First-principles data

Task: estimate the harmonic transition-state theory on optB88-vdW//rev-vdW-DF2 result for CH3CH2OH* → CH3CH2O* + H* on Ir(111) already carrying 2.9 × 10¹⁴ PF3/cm² (A = 1.03 nm²) (remark: the same calculation in rev-vdW-DF2 missed its lab check on clean surfaces' barriers; any barrier to entering the layer is left out).
Answer: log₁₀ of the reaction probability per gas-surface collision at 300 °C, without blocking by the layer -1.3

Task: estimate the harmonic transition-state theory on rev-vdW-DF2 result for the reaction RuO4* → RuO3* + O* on Ru(10-15) precovered with 14.8 H per nm² (1.35 nm² cell) (remark: this method missed its lab check on clean surfaces' barriers; the layer has a lower arrangement that the search missed; may be too fast, as any rise to the separated fragments isn't counted; further bonds break past the saddle).
Answer: log₁₀ of the reaction probability per gas-surface collision at 300 °C, without blocking by the layer 0.0

Q: What does harmonic transition-state theory on RPBE//rev-vdW-DF2 give for the dissociation of adsorbed RhCl(PF3)2 into adsorbed Rh(PF3)2 and Cl on B-precovered Rh(211) (11.2 B atoms per nm²) (A = 1.78 nm²) (remark: the surface itself rearranges; only an estimate, as no saddle converged; may be too fast, as any rise to the separated fragments isn't counted)?
A: The log10 of the reaction probability per gas-surface collision at 300 °C is 0.0.

Q: What does harmonic transition-state theory on r2SCAN+rVV10//rev-vdW-DF2 give for CH3OH* → CH3O* + H* on Mo(110) already carrying 1.8 × 10¹⁴ CH2CHCHCH2/cm² (A = 1.12 nm²) (remark: the same calculation in rev-vdW-DF2 missed its lab check on clean surfaces' barriers; the layer has a lower arrangement that the search missed; any barrier to entering the layer is left out)?
A: The log₁₀ of the reaction probability per gas-surface collision at 300 °C, without blocking by the layer is 0.0.